First-principles data

formula; space group; case; functional; remark; result
GaN (gallium(III) nitride); -; B at the Ga position complexed with Ca at the Ga position, charge 0, spin 1/2, about Cs symmetry, nucleus: N with 3 Ga at 1.96 Å, with the most spin; r2SCAN on HSE06 geometries; in a test radical the isotropic part was over 25% off the all-electron value; "isotropic ¹⁴N hyperfine coupling a 55.6 MHz; axial ¹⁴N hyperfine coupling b (A∥ = a + 2b) 36.6 MHz"
wurtzite AlN; P63mc; Zr on Al's site, charge 0, spin 1/2, about Cs symmetry, nucleus: N with 3 Al at 1.87 Å and 1 Zr at 2.22 Å, 2.22 Å from the atom with the most spin; PBEsol on HSE06 geometries; -; "isotropic ¹⁴N hyperfine coupling a -2.65 MHz; axial ¹⁴N hyperfine coupling b (A∥ = a + 2b) 1.43 MHz; quadrupole coupling eQVzz/h of ¹⁴N 0.41 MHz; net spin on the atom (in its Voronoi cell) 0.053 electrons"
hexagonal boron nitride; -; Mg at the B position complexed with O at the N position, at the measured lattice, charge +1, spin 1/2, about Cs symmetry, nucleus: N with 3 B at 1.44 to 1.45 Å, 2.43 Å from the atom with the most spin, mean of 2 alike, the lower in isotropic coupling's size of 2 such; PBEsol on HSE06 geometries; -; "isotropic ¹⁴N hyperfine coupling a 4.49 MHz; axial ¹⁴N hyperfine coupling b (A∥ = a + 2b) 1.98 MHz; net spin on the atom (in its Voronoi cell) 0.034 electrons"
beta-Si3N4; P63/m; Si on N's site next to Si on N's site, charge +1, spin 1/2, on the N site with 3 Si at a mean 1.73 Å and the N site with 3 Si at a mean 1.73 Å, about C3 symmetry, nucleus: N with 3 Si at 1.71 to 1.73 Å, 5.42 Å from the atom with the most spin, mean of 3 alike; DD-PBE0 on HSE06 geometries; this charge is never the stable one; "isotropic ¹⁴N hyperfine coupling a 0.56 MHz; axial ¹⁴N hyperfine coupling b (A∥ = a + 2b) 0.14 MHz; quadrupole coupling eQVzz/h of ¹⁴N -2.27 MHz; net spin on the atom (in its Voronoi cell) 0.002 electrons"